With PBEsol, we obtain for a neutral Ni vacancy (site 4 of 5) in Mn3Co2Ni7 (P2/m) (24-atom cell) an average DOS within approximately ±0.4 eV of the Fermi level of 1.372 states/eV per atom, a spin polarisation of the electronic states near the Fermi level of 15.57 %, a net spin magnetic moment per cell of 26.62 μB and a highest spin moment of any atom of 2.832 μB.
Calculations on the (001) surface plane of CeO2 (I41/amd, No. 141) (5.9 Å film) with PBEsol yield an electron affinity χ of 3.6 eV. In the lab, CeO2 (Fm-3m) shows an electron affinity of 4 eV (from conduction band minimum versus vacuum).
Calculations on C3MoW2 (Cm, No. 8) with r²SCAN yield a unit-cell parameter a of 7.592 Å, a b lattice parameter of 2.916 Å, a cell length c of 11.58 Å, a theoretical density of 13.25 g/cm3, an avg. NN distance rNN of 2.197 Å and a lattice angle β of the conventional cell of 102.4 deg.
With PBE+D3(BJ), we obtain for a free-standing 2D crystal of GaIn5Se6 (Cm, No. 8) (1 layer) an E_form of -0.4 eV per atom.
With PET-OMAD-S (machine-learned potential), we obtain for MgZn3 (P63/mmc, No. 194) an E_form of -0.1 eV per atom.
With PBE, we obtain for the (11-20) surface plane of Ge3Si2Sn (P3m1, No. 156) (4.1 Å film, hydrogen-capped) a valence band maximum below the vacuum level of 5.0 eV.
Calculations on the (100) surface of In3NAs2 (Imm2) (6.0 Å film) with PBEsol yield a valence band maximum below the vacuum level of 5.0 eV.
Calculations on a sheet of HfZrN2I2 (R3m) (1 layer) with LDA (remark: doubtful) yield a valence band maximum below the vacuum level of 5.0 eV.